Computed values

Within HSE06 on r2SCAN geometries, an O atom (bonded to 2 In and 1 Ga; 3.85 Å from the defect) at interstitial H (charge +1; as a hydroxyl; nearest metals Ga at 2.3 Å, Ga at 2.5 Å, Zn at 2.6 Å, In at 2.7 Å and Zn at 3.2 Å) in amorphous phase of In-Ga-Zn-O with 2:2:1 cation stoichiometry (remark: such values missed their lab check; a learned potential made the glass) is found to have a quadrupole coupling C_Q of ¹⁷O of 3.84 MHz.
Within HSE06 on r2SCAN geometries, an O atom (bonded to 1 In, 1 Ga and 1 Zn; 3.03 Å from the defect) at an O vacancy (charge 0; the missing O was bonded to 2 In and 1 Zn; nearest metals In at 1.7 Å, In at 2.0 Å, Zn at 2.6 Å, Ga at 3.4 Å and Ga at 3.7 Å) in InGaZnO<sub>4</sub> with an amorphous structure (remark: such values missed their lab check; a learned potential made the glass) is found to have a quadrupole coupling C_Q of ¹⁷O of 5.33 MHz.
Within HSE06 on r2SCAN geometries, an O atom (bonded to 1 In, 1 Ga and 2 Zn; 3.04 Å from the defect) at an O vacancy (charge +2; the missing O was bonded to 3 In and 1 Zn; nearest metals In at 2.4 Å, In at 2.5 Å, Zn at 2.7 Å, In at 2.9 Å and Zn at 3.1 Å) in amorphous phase of In-Ga-Zn-O with 5:1:6 cation stoichiometry (remark: such values missed their lab check; a learned potential made the glass) is found to have a quadrupole coupling C_Q of ¹⁷O of 4.76 MHz.
An O atom (bonded to 3 In; 2.73 Å from the defect) at interstitial H (charge -1; as H on metal; nearest metals In at 1.8 Å, In at 2.0 Å, In at 3.1 Å, In at 3.4 Å and In at 3.4 Å) in In<sub>2</sub>O<sub>3</sub> with an amorphous structure was studied in r²SCAN (remark: such values missed their lab check; a learned potential made the glass; usually not the lowest form at this charge; includes a lasting rearrangement of the glass), where its quadrupole coupling C_Q of ¹⁷O equals 6.04 MHz and its field-gradient asymmetry η equals 0.52.
An O atom (bonded to 3 In and 1 Zn; 3.03 Å from the defect) at an O vacancy holding two H (charge 0; as two H on metals; the missing O was bonded to 1 In and 2 Zn; nearest metals Zn at 2.2 Å, In at 2.2 Å, Zn at 2.4 Å, In at 2.9 Å and Zn at 3.2 Å) in amorphous In-Ga-Zn oxide (In:Ga:Zn = 2:1:3) was studied in LAK on r2SCAN geometries (remark: such values missed their lab check; a learned potential made the glass), where its quadrupole coupling C_Q of ¹⁷O equals 2.38 MHz.
Within HSE06 on r2SCAN geometries, an O atom (bonded to 3 In and 1 Zn; 3.78 Å from the defect) at interstitial H (charge -1; as a hydroxyl; nearest metals Zn at 2.4 Å, Zn at 2.5 Å, In at 2.5 Å, In at 2.6 Å and In at 2.7 Å) in amorphous oxide of In and Zn in the atomic ratio 1:1 (remark: such values missed their lab check; a learned potential made the glass; it may ionize in a larger cell; metals trap two of the electrons, and in HSE06 such forms are almost never as stable as charge +1; includes a lasting rearrangement of the glass) is found to have a quadrupole coupling C_Q of ¹⁷O of 2.04 MHz.
Within r²SCAN, an O atom (bonded to 3 In; 3.45 Å from the defect) at an O vacancy holding one H (charge +1; as H on metal; the missing O was bonded to 3 In and 1 Ga; nearest metals In at 2.2 Å, In at 2.3 Å, Zn at 2.8 Å, In at 2.8 Å and Ga at 3.3 Å) in amorphous In-Ga-Zn oxide (In:Ga:Zn = 4:1:1) (remark: such values missed their lab check; a learned potential made the glass) is found to have a quadrupole coupling C_Q of ¹⁷O of 3.46 MHz and a field-gradient asymmetry η of 0.53.
Within HSE06 on r2SCAN geometries, an O atom (bonded to 2 Ga and 1 Zn; to 1 In, 2 Ga and 1 Zn without the defect; 3.29 Å from the defect) at interstitial H (charge +1; as a hydroxyl; nearest metals Zn at 2.5 Å, In at 2.5 Å, Zn at 2.7 Å, In at 2.8 Å and Ga at 3.5 Å) in amorphous In-Ga-Zn oxide (In:Ga:Zn = 3:1:2) (remark: such values missed their lab check; a learned potential made the glass; includes a lasting rearrangement of the glass) is found to have a quadrupole coupling C_Q of ¹⁷O of 4.65 MHz.
An O atom (bonded to 1 In, 1 Ga and 2 Zn; 2.69 Å from the defect) at an O vacancy (charge +2; the missing O was bonded to 1 In and 2 Ga; nearest metals Ga at 2.2 Å, In at 2.6 Å, Ga at 3.0 Å, Zn at 3.4 Å and In at 3.5 Å) in amorphous phase of In-Ga-Zn-O with 1:3:2 cation stoichiometry was studied in HSE06 on r2SCAN geometries (remark: such values missed their lab check; a learned potential made the glass; includes a lasting rearrangement of the glass), where its quadrupole coupling C_Q of ¹⁷O equals -3.27 MHz.
An O atom (bonded to 3 In and 1 Ga at 1.86 to 2.35 Å) in amorphous oxide of In and Ga in the atomic ratio 1:1 (non-defective cell, melt-quench realization 4) was studied in r2SCAN with semicore states (remark: such values missed their lab check; a learned potential made the glass), where its quadrupole coupling C_Q of ¹⁷O equals 4.01 MHz.
Within HSE06 on r2SCAN geometries, an O atom (bonded to 2 In and 1 Ga; 3.18 Å from the defect) at an O vacancy (charge 0; the missing O was bonded to 3 In and 1 Ga; nearest metals Ga at 1.5 Å, In at 1.8 Å, In at 2.4 Å, In at 3.3 Å and Ga at 3.3 Å) in amorphous In-Ga oxide (In:Ga = 3:1) (remark: such values missed their lab check; a learned potential made the glass) is found to have a quadrupole coupling C_Q of ¹⁷O of 3.03 MHz.
An O atom (bonded to 1 In and 2 Ga; to 2 In and 1 Ga without the defect; 2.08 Å from the defect) at an O vacancy holding one H (charge +1; as H on metal; the missing O was bonded to 2 In and 2 Ga; nearest metals Ga at 1.8 Å, Ga at 2.2 Å, In at 2.3 Å, In at 2.7 Å and Ga at 3.5 Å) in amorphous oxide of In and Ga in the atomic ratio 1:2 was studied in HSE06 on r2SCAN geometries (remark: such values missed their lab check; a learned potential made the glass; includes a lasting rearrangement of the glass), where its quadrupole coupling C_Q of ¹⁷O equals 4.48 MHz.
Within HSE06 on r2SCAN geometries, an O atom (of a hydroxyl; neighbours Zn at 2.02 Å (which has 5 O), Zn at 2.19 Å (4 O), In at 2.21 Å (5 O); H at 0.978 Å; 0.98 Å from the defect) at interstitial H (charge +1; as a hydroxyl; nearest metals Zn at 2.3 Å, Ga at 2.5 Å, In at 2.7 Å, Zn at 2.8 Å and Ga at 3.0 Å) in amorphous phase of In-Ga-Zn-O with 1:2:1 cation stoichiometry (remark: such values missed their lab check; a learned potential made the glass; includes a lasting rearrangement of the glass) is found to have a quadrupole coupling C_Q of ¹⁷O of -5.48 MHz and a field-gradient asymmetry η of 0.75.
Within HSE06 on r2SCAN geometries, an O atom (bonded to 2 In, 1 Ga and 1 Zn; to 3 In and 1 Ga without the defect; 2.82 Å from the defect) at an O vacancy holding one H (charge +1; as H on metal; the missing O was bonded to 1 In, 1 Ga and 1 Zn; nearest metals Zn at 1.7 Å, In at 2.1 Å, Ga at 2.5 Å, Ga at 3.0 Å and Zn at 3.6 Å) in amorphous In-Ga-Zn oxide (In:Ga:Zn = 2:1:1) (remark: such values missed their lab check; a learned potential made the glass; includes a lasting rearrangement of the glass) is found to have a quadrupole coupling C_Q of ¹⁷O of -2.31 MHz.
Within HSE06 on r2SCAN geometries, an O atom (bonded to 2 In and 2 Zn; 3.92 Å from the defect) at an O vacancy holding one H (charge -1; as H on metal; the missing O was bonded to 2 Ga and 1 Zn; nearest metals Zn at 1.7 Å, Ga at 1.8 Å, Ga at 2.6 Å, Zn at 2.9 Å and In at 3.2 Å) in amorphous In-Ga-Zn oxide (In:Ga:Zn = 2:1:2) (remark: such values missed their lab check; a learned potential made the glass; it may ionize in a larger cell; metals trap two of the electrons, and in HSE06 such forms are almost never as stable as charge +1; includes a lasting rearrangement of the glass) is found to have a quadrupole coupling C_Q of ¹⁷O of 2.47 MHz.
An O atom (bonded to 3 In and 1 Zn at 2.06 to 2.20 Å) in amorphous phase of In-Ga-Zn-O with 4:2:3 cation stoichiometry (non-defective cell, melt-quench realization 1) was studied in LAK on r2SCAN geometries (remark: such values missed their lab check; a learned potential made the glass), where its quadrupole coupling C_Q of ¹⁷O equals 1.78 MHz.